Simulation summary

Compound  Symmetry  Theory  Remark  Result
tetragonal Ca2YZn3  P4/mmm, No. 123  r2SCAN  -  stiffness coefficient c11 67.9 GPa; stiffness coefficient c12 33.5 GPa; stiffness coefficient c13 31.6 GPa; stiffness coefficient c33 68.7 GPa; stiffness coefficient c44 37.9 GPa; stiffness coefficient c66 39.5 GPa
triclinic ZnGa2Se2S2  P1, No. 1  r2SCAN  -  stiffness coefficient c44 42.4 GPa; stiffness coefficient c55 41.4 GPa; stiffness coefficient c66 40.2 GPa; stiffness coefficient c14 0.1 GPa; stiffness coefficient c15 -0.7 GPa; stiffness coefficient c16 -0.8 GPa
CaAg4Al  Cmmm  r2SCAN  -  stiffness coefficient c11 116 GPa; stiffness coefficient c12 50.1 GPa; stiffness coefficient c13 58.1 GPa; stiffness coefficient c22 115 GPa; stiffness coefficient c23 57.6 GPa; stiffness coefficient c33 143 GPa
monoclinic Au3Zn2In2  C2/m, No. 12  r2SCAN  elastically unstable  stiffness coefficient c46 -21.5 GPa